Simulation summary

We ran r2SCAN ΔSCF on r2SCAN+rVV10 geometries on a Cl atom (in Cl5Si2; bonded to Si; one of 4 alike) of reacted Si2Cl6 (split into Cl5Si2 (on Al) and Cl (on Al)) on bare (111)-oriented aluminum surface (coverage 0.91 per nm²) (remark: not checked against measurements; other products may be lower) and found that its Cl 2p3/2 BE shift, initial-state part (adsorbate-free surface WF added, reference: Cl bonded to Si in gas-phase Si2Cl6) is -0.95 eV.